Computed values

alpha-cristobalite SiO₂(101) with a surface Cl concentration of 4.9 atoms nm⁻², tetrakis(ethylmethylamido)hafnium adsorbed, 1.63 nm² slab cell, gas phase at 10 Pa
functional: transition-state theory on r2SCAN+rVV10
remark: not checked against measurements
log10 of the equilibrium fractional coverage by the intact molecule at 250 °C, ignoring reactions: -9.5